Compound & Symmetry & Method & Result \\
\hline
ZrAuCl6 & P-1 & MS0 & D(E) averaged from about 0.2 eV below to about 0.2 eV above E$_{F}$ 0.555 states/eV per atom \\
Ti$_{5}$Cu & Cmmm, #65 & GGA-PBEsol & mean atomic volume 15.6 Å^3/atom \\